First-principles data

| Formula | Space group | Method | Result |
|---|---|---|---|
| tetragonal Zn2AuY5 | I4/mcm, No. 140 | r2SCAN | absorption cross section per particle volume (C_abs/V) for a small sphere immersed in water, 400 to 700 nm 30 μm²/μm³; absorption cross section per particle volume (C_abs/V) for a small sphere immersed in water, 700 to 1350 nm 4.4 μm²/μm³ |
| Ta4FeAl | P4/mcc | r2SCAN | B0 193 GPa |